DFT results

AgOsS₃ (R3c), under biaxial strain of +1% in the (0001) plane
functional: PBE
lattice constant a: 6.356 Å
lattice constant c: 15.64 Å
density: 7.181 g/cm³
mean distance to the nearest neighbour: 2.364 Å
shortest distance from Ag to its first shell of neighbours: 2.510 Å
longest distance from Ag to its first shell of neighbours: 2.630 Å

TiNbSr₂O₆ (P4/mmm), under biaxial strain of -1% in the (001) plane
functional: PBEsol
strain normal to the (001) plane: 0.536 %